Computed values

G0W0@ωB97X-D3(BJ)//ωB97X-D3(BJ) predicts that gaseous SiCl2(py) (name: dichloro(pyridine)silicon) (remark: not checked against measurements) has a binding energy of occupied level 17, counted from the highest, with levels of like energy grouped of 21.9 eV, a binding energy of occupied level 18, counted from the highest, with levels of like energy grouped of 23.7 eV, a binding energy of occupied level 19, counted from the highest, with levels of like energy grouped of 24.4 eV, a binding energy of occupied level 20, counted from the highest, with levels of like energy grouped of 25.5 eV, a binding energy of occupied level 21, counted from the highest, with levels of like energy grouped of 26.5 eV and a binding energy of occupied level 22, counted from the highest, with levels of like energy grouped of 30.7 eV.